DFT results

Ga₂AlPAs₂ (I4̄m2, #119), at 0.5 gigapascals; r2SCAN (remark: without LO-TO splitting); highest optical phonon frequency at Γ 399 cm^-1
Mg₄Cd₂TeSe₅ (P1, #1), -1% uniaxial strain parallel to [001]; r2SCAN; ΔE vs. the undeformed cell 0.398 meV per atom; axial stress under uniaxial loading (tensile positive) -0.448 GPa